DFT results

When K2HfRuO6 (Fm-3m) is calculated with BLYP, the net moment is 0.00 μB per atom.

When TiCo2Sn (I4/mmm) is calculated with r2SCAN+rVV10, the net moment is 0.50 μB per atom. In the lab, TiCo2Sn (full Heusler, Fm-3m) shows a saturation moment per atom of 0.49 μB.